First-principles data

An In atom (bonded to 6 O; 2.90 Å from the defect) at interstitial H (charge +1; as a hydroxyl; nearest metals Ga at 2.4 Å, In at 2.6 Å, In at 2.8 Å, In at 2.9 Å and Zn at 3.2 Å) in amorphous multicomponent oxide with In, Ga and Zn cations in a mole ratio of 10:1:1 was studied in LAK on r²SCAN geometries (remark: such values missed their lab check, which had only other elements; a learned potential made the glass; includes a lasting rearrangement of the glass), where its C_Q(¹¹⁵In) equals 190 MHz.

Within RPBE, cubic Ni (nickel) (Fm3̄m) (in tension along [111], other stresses relaxed) (remark: the same calculation in PBEsol missed its lab check; in PBEsol an instability sets in before the peak) is found to have an ideal tensile strength (ITS, first local maximum in true stress) of 30.8 GPa.

the elementary step SiClN(C(CH₃)(NCH₃))(CH₃)* → Cl* + SiN(C(CH₃)(NCH₃))(CH₃)* on Ni/Si-terminated NiSi(010), axis setting b < a < c was studied in harmonic transition-state theory on rev-vdW-DF2 (remark: this method missed its lab check on barriers), where its base-10 logarithm of the forward reaction rate constant in s⁻¹ at 200 °C equals 8.8, its base-10 logarithm of the forward reaction rate constant in s⁻¹ at 300 °C equals 9.7, its base-10 logarithm of the forward reaction rate constant in s⁻¹ at 400 °C equals 10.2 and its 300 °C reverse rate constant per site at unit coverages, log10(k/s⁻¹) equals 8.2.

A surface Si atom (bonded to 3 Si, and to N of the adsorbate; 0.4 Å below the adsorbate-free surface's top heavy atom) beside reacted SiH2(NHtBu)2 (split into C8H21N2Si (on Si) and H (on Si)) on p(2×2) asymmetric-dimer reconstruction of clean Si(100) (coverage 0.42 per nm²) was studied in r²SCAN on r²SCAN+rVV10 geometries (remark: other products may be lower), where its Q_Bader of Si (ground state) equals 0.19 e and its atoms-in-molecules (AIM) charge on Si with the core vacancy present and its charge counted equals -0.60 e.

Within r²SCAN on HSE06 geometries, a W-for-Hf substitution neighboring an O vacancy defect in ordered Hf₀.₅Zr₀.₅O₂ (Pc) (polar orthorhombic phase, Hf and Zr in alternate (001) planes, charge +3, spin 1/2, on the O site with 2 Hf and 2 Zr at a mean 2.19 Å, about C1 symmetry, nucleus: O with 1 W at 2.07 Å, 1 Hf at 2.23 Å and 2 Zr at 2.26 to 2.52 Å, 2.07 Å from the atom with the most spin) (remark: in a test radical the isotropic part was over 25% off the all-electron value) is found to have a ¹⁷O isotropic hyperfine coupling constant of -8.24 MHz and an anisotropic ¹⁷O hyperfine coupling constant b (A∥ = a + 2b) of -7.11 MHz.

N on O's site in θ-Al2O3 (C2/m) (on the O site with 4 Al neighbours at a mean 1.93 Å, net spin 1 μB at charge 0 and 0 μB at charge -1, in a metastable form at charge 0) was studied in HISS (remark: such values missed their lab check), where its free-to-bound emission linewidth at 0 K (electron capture in charge state 0) equals 0.81 eV and its FWHM at 0 K of the luminescence from hole capture by a centre of charge -1 equals 0.74 eV.

Antisite N on the B sublattice neighboring a Si-for-B substitution in h-boron nitride (at the measured lattice, charge +1) was studied in r²SCAN (remark: such values missed their lab check, which had only other elements), where its B 1s initial-state CLS (binding-energy scale, perfect-crystal reference) of one atom at a distance of 3.8 Å from the defect centre equals 0.97 eV and its B 1s initial-state CLS (binding-energy scale, perfect-crystal reference) of one atom at a distance of 3.9 Å from the defect centre equals 1.66 eV.

Within B3LYP-D4/C-PCM, the second transition state in the aqueous cleavage of the Si-N bond of Si(OH)₂F-NHSiH₃ (a silicon nitride cluster model) by H₃PO₄ with H₃O⁺ (3 further explicit waters, etchant at 1 mol/L, its parts already together, associative path; at this point: Si-N breaks and 2 H transfers) is found to have a Si-N bond distance (bond to the leaving group) of 2.506 angstrom and an imaginary frequency (absolute value) of 141 cm⁻¹.

Within r²SCAN, antipolar orthorhombic (Pbca) Hf₀.₅Zr₀.₅O₂ doped with 6.25 cat.% Al, charge-compensated by oxygen vacancies on 1.56% of the O sites (clamped to the polar phase's (001) plane at +1% biaxial strain, in its own lowest orientation, one quasi-random Hf15Zr15Al2O63 cell) (remark: not checked against measurements) is found to have a short lattice constant of the pseudocubic cell of 4.971 angstrom, an intermediate-length cell edge in the pseudocubic setting of 5.080 angstrom and a largest of the three pseudocubic cell lengths of 5.313 angstrom.

A surface Ti atom (bonded to H and 7 Si, and to Si of the adsorbate; 0.1 Å above the adsorbate-free surface's top heavy atom) beside intact adsorbed SiH3Cl on bare (001) surface of C54-TiSi₂ (coverage 0.64 per nm²) was studied in r²SCAN+rVV10 (remark: the thin slab distorts; the surface is metastable, as it has a lower form; at best metastable, as a reacted form is lower), where its d(Ti–H) equals 1.84 angstrom, its shortest Ti–Si bond length equals 2.58 angstrom, its maximum Ti–Si bond length equals 2.93 angstrom and its bond length between surface Ti and adsorbate Si equals 2.60 angstrom.

Within r²SCAN+rVV10, Na-substituted wurtzite Zn₀.₆₇Mg₀.₃₃O, 8.33% on cation sites, with 4.17% of O sites vacant to compensate (stress-free, one quasi-random Zn28Mg16Na4O46 cell) is found to have an average effective coordination number of Zn of 3.9, a d_mean(Zn), bond length of 1.967 angstrom, an average effective coordination number of Mg of 3.9, a d_mean(Mg), bond length of 1.959 angstrom, an average effective coordination number of Na of 3.1 and a d_mean(Na), bond length of 2.187 angstrom.

An O atom (bonded to 2 In and 2 Zn; 3.30 Å from the defect) at an O vacancy (charge 0; the missing O was bonded to 2 In and 2 Zn; nearest metals In at 1.5 Å, Zn at 1.9 Å, Zn at 2.4 Å, In at 2.5 Å and Zn at 2.9 Å) in amorphous In-Zn oxide (In:Zn = 1:2) was studied in r²SCAN (remark: not checked against measurements; a learned potential made the glass; includes a lasting rearrangement of the glass; with the core hole its sign may differ), where its O 1s XPS binding energy shift (initial-state approximation) referenced to the mean of all O sites in the defect-free film equals -0.42 eV and its initial-state ΔBE(O 1s) vs. the same atom without the defect equals -0.27 eV.

A surface O atom (bonded to 2 Hf, and to Co of the adsorbate; level with the adsorbate-free surface's top heavy atom) beside the adsorbed product of the step CCTBA → CO* + C11H10Co2O5* (CCTBA dissociates at its Co-C bond) on clean m-HfO₂(1̄11) (coverage 0.76 per nm²) was studied in r²SCAN ΔSCF on r²SCAN+rVV10 geometries (remark: its lab check passed, but had no case like this; the product may have lower forms), where its O 1s binding energy (referenced to the vacuum level of the adsorbate-free surface, calibrated to one measured line) equals 534.80 eV, its O 1s binding energy shift relative to the substrate peak equals -0.68 eV, its initial-state contribution to the O 1s core-level shift relative to the substrate peak equals -0.46 eV and its relaxation contribution to the O 1s chemical shift with respect to the substrate peak equals -0.22 eV.

Within PBEsol on rescaled r²SCAN geometries, an additional S atom in a-TiSi (in one cell, at the highest saddle of the easiest endless path, with nearby atoms Ti 2.26, Si 2.29, Ti 2.33, Ti 2.39, Ti 2.51, Ti 2.83 Å away, without zero-point energy) (remark: not checked against measurements; a site's energy may be too low, if the glass itself settled; a most stable site has a host atom moved to another place, and a lower one may have been missed; for H in metallic glasses such barriers are mostly above the measured ones; a learned potential made the glass) is found to have an activation energy for diffusion Q_d of 2.84 eV.

Within HSE06, an Al-for-Y substitution neighboring a N-for-O substitution in cubic yttria (in its lowest form at each charge) (remark: the supercell may bias an open shell's anisotropy; not checked against measurements) is found to have a lowest eigenvalue of the elastic dipole tensor in charge state 0 (positive for lattice expansion) of -11.8 eV, a median of the three elastic dipole tensor eigenvalues for the defect with charge 0 (positive when the crystal tends to expand) of -9.2 eV and a largest principal value of the elastic dipole tensor in charge state 0 (positive for lattice expansion) of -7.0 eV.

Within TASK on r²SCAN geometries, cubic ZnS (F-43m) doped with In on 6.25% of the Zn sites (1.6×10²¹ cm⁻³) (periodic array of neutral dopants, at the undoped r2SCAN lattice, no spin-orbit coupling) (remark: not checked against measurements; the conduction band edge is ill-defined) is found to have a change in energy on doping of the lowest component of the split majority-spin conduction band edge of -1.180 eV, a spectral weight of the lowest CBM-derived majority-spin level of 38 %, a shift ΔE of the second-lowest CBM-derived majority-spin level upon doping of 0.321 eV and a percentage spectral weight of the second-lowest split CBM level, majority-spin channel of 60 %.

An O atom (bonded to 3 Ga; to 1 In and 3 Ga without the defect; 2.53 Å from the defect) at an O vacancy (charge 0; the missing O was bonded to 3 Ga; nearest metals Ga at 1.6 Å, Ga at 1.7 Å, Ga at 2.3 Å, Ga at 2.9 Å and Ga at 3.1 Å) in amorphous In-Ga oxide (In:Ga = 1:2) was studied in LAK on r²SCAN geometries (remark: such values missed their lab check; a learned potential made the glass), where its NQCC C_Q for ¹⁷O equals 4.27 MHz.

an N dangling bond (backed by two Si) with added H near the interface of SiO2 on Si3N4 (model 2) (2.9 Å into the amorphous Si3N4 from interface 2) was studied in r²SCAN (remark: one site in one model; a lower structure may be missing; not checked against measurements), where its passivation reaction energy referenced to H₂ molecules, with the Fermi level at mid-gap of amorphous Si₃N₄ (negative = exothermic) equals -1.48 eV.

AlH(CH₃)/Al-terminated Al₃Ti(110) with an I precoverage of 6.4 nm⁻² (1.4 nm² cell) was studied in rev-vdW-DF2 (remark: a pose with a barely broken bond is lower; an adsorbed state may be short-lived; the layer has a lower arrangement that the search missed), where its net QTAIM charge on the adsorbate equals 0.65 e, its ΔΦ_ads equals -0.36 eV and its upper end of the adsorbate's harmonic vibrational spectrum equals 3026 cm⁻¹.

Within r²SCAN, an In atom (bonded to 6 O; 3.82 Å from the defect) at an O vacancy holding two H (charge +2; as one H on metal and a hydroxyl; the missing O was bonded to 2 In and 1 Zn; nearest metals Zn at 1.9 Å, In at 2.3 Å, In at 2.5 Å, Zn at 2.7 Å and In at 3.4 Å) in amorphous ternary oxide containing indium and zinc in a mole ratio of 5 to 1 (remark: such values missed their lab check, which had only other elements; a learned potential made the glass) is found to have a C_Q(¹¹⁵In) of -113 MHz and an asymmetry parameter of the nuclear quadrupole interaction of 0.75.

Within r²SCAN+rVV10, the band of the Si-O stretch of O bonded to Hf and Si (mixed with the Hf-O stretch of O bonded to Hf and Si; one mode per cell) at the reacting site before the step Hf-O-H* + AlMe3 → Hf-O-AlMe2* + CH4 (earlier: HfCl4 binds at O-H and loses Cl as HCl, then H2O replaces the grafted group's Cl with OH, releasing HCl (three times)) on α-cristobalite SiO2(101) with 4.9 single silanols per nm² (1.6 nm² cell) (remark: such values missed their lab check in r2SCAN+rVV10) is found to have a ν̃_harm of 1052 cm⁻¹ and a harmonic frequency with H replaced by D of 1047 cm⁻¹.

Within r²SCAN on r²SCAN+rVV10 geometries, a surface Zr atom (bonded to 6 O, and to N of the adsorbate; 1.1 Å below the adsorbate-free surface's top heavy atom; one of 4 alike) beside the adsorbed product of the step Hf(NMe2)3* → Hf(NMe2)2* + NMe2* (earlier: Hf(NMe2)4 dissociates at its bond to NMe2) on bare monoclinic ZrO2(-111) (coverage 0.75 per nm²) (remark: the product may have lower forms) is found to have a Q_Bader of Zr (ground state) of 2.61 e, an atoms-in-molecules (AIM) charge on Zr with the core vacancy present and its charge counted of 2.62 e and a difference between the highest and lowest initial-state Zr 3d5/2 shifts of like atoms of 0.33 eV.

An Ir-for-Ga substitution in zinc blende gallium(III) arsenide (charge +1, 1 unpaired electron, no free-carrier scattering, 1e20 defects/cm³, 300 K, relaxation-time approximation) was studied in HSE06 (partly with r²SCAN force constants) + T-matrix and Boltzmann transport (remark: the same calculation in r2SCAN missed its lab check on dopants that give free carriers; the defect's scattering is probably a little low; leaves out scattering by the defect's spin or reorientation; rough, as its electronic state depends on the k-points), where its upper cutoff frequency for 50% of the cumulative phonon thermal conductivity equals 2.5 THz and its phonon mean free path at 50% cumulative thermal conductivity equals 50 nm.

diffusion of the pair of substitutional Si and a vacancy on Ni sites along the Σ9 (221)[1-10] symmetric tilt grain boundary in CsCl-type NiAl was studied in RPBE (remark: not checked against measurements; the defect's lowest form includes an antisite, and might come apart), where its segregation energy referenced to the identical defect in bulk NiAl (negative values favor segregation) equals -1.64 eV.

The recoil ejection of MoCl from the surface of initially bare Mo(110), then modified (added Cl: 7.2 per nm²) (kick along the outward normal to the group MoCl as a whole with ligands that it shared with its neighbours, which has 10 Mo-Mo, 1 Mo-Cl and 2 Cl-Mo bonds to the surface and whose Mo lies 1.90 Å below the highest atom, 0.84 nm² cell at 0 K) was studied in r²SCAN molecular dynamics (remark: not checked against measurements), where its outward E_kin of MoCl after escape (estimate for 10.42 eV recoil) equals 0.14 eV, its outward E_kin of MoCl after escape (estimate for 10.99 eV recoil) equals 0.64 eV and its outward E_kin of MoCl after escape (estimate for 11.72 eV recoil) equals 1.35 eV.

Within optB86b-vdW on r²SCAN geometries, dissolved La in Ni2Si (Pnma) (rich limits set by the pure elements or spontaneous vacancies, ignoring other compounds) (remark: the same calculation in r2SCAN missed its lab check; this route is in doubt) is found to have an equilibrium activation energy Q for diffusion via Ni vacancies in the Ni-rich limit, measured from its lowest-energy site of 4.31 eV and an equilibrium activation energy for diffusion by the Ni vacancy mechanism, relative to its most stable site (Si-rich limit) of 1.09 eV.

Within RPBE, a threefold-coordinated As with a dangling bond, bonded to one As, one Ga and one In, near the interface of Al₂O₃ on the As-terminated In₀.₅Ga₀.₅As(001) surface (1.4 Å into the In0.5Ga0.5As from interface 2, the lower As-terminated (001) face of In0.5Ga0.5As against Al2O3, total charge 0, reaction: among the atoms of As• + H2S, a step that forms As-S) (remark: one path at one site in one model; a more direct path may be much lower; a doubtful saddle; no saddle lies above both ends; not checked against measurements) is found to have a reverse reaction barrier of 0.32 eV.

The band of the symmetric Ru-Ti stretch of Ti bonded to two Cl and four Ru (mixed with the symmetric Ti-Cl stretch of Cl bonded to Ru and Ti; one mode per cell) at the reacting site before the step TiCl2* → TiCl* + Cl* (earlier: TiCl4 dissociates at its bond to Cl, then the fragment gives Cl to the face) on clean Ru(0001) (1.0 nm² cell) was studied in r²SCAN+rVV10 (remark: not checked against measurements), where its IR band intensity per simulation cell (electric field along the surface normal) equals 12 km/mol.

Within HSE06 on r²SCAN+rVV10 geometries, Hf₀.₅Zr₀.₅O₂, polar orthorhombic Pca21 structure, O sublattice 1.56% vacant with no charge compensation ((001) film at +2% biaxial strain, one quasi-random Hf16Zr16O63 cell, uniform polarization reversal with oxygen crossing the cation planes, through Pbcm) (remark: not checked against measurements) is found to have a polarization switching barrier of 179.6 meV per formula unit.

Within RPBE, a single In adatom at a B step (with a triangular microfacet) of Ag(111) is found to have an adatom energy at the step bottom relative to the terrace of -0.358 eV.

substitutional N on an O site with added H near the amorphous Al₂O₃/amorphous InGaZn₄O₇ interface (6.4 Å into the amorphous InGaZn4O7 from interface 1) was studied in HISS (remark: one site in one model; a metastable level in HSE06; includes a wider rearrangement of the stack; the same calculation in HSE06 missed its lab check), where its E_t − E_v (+5/+4), a-InGaZn₄O₇ equals 2.30 eV and its E_t − E_v (+4/+3), a-InGaZn₄O₇ equals 1.26 eV.

gaseous SeBr3 (name: selenium tribromide) was studied in binary-encounter-Bethe (BEB) theory on G0W0 levels//ωB97X-D3(BJ) (remark: not checked against measurements), where its total EI cross section (70 eV) equals 17.4 Å², its total EI cross section (100 eV) equals 16.1 Å², its total EI cross section (200 eV) equals 11.8 Å², its total EI cross section (500 eV) equals 6.55 Å² and its total EI cross section (1000 eV) equals 3.87 Å².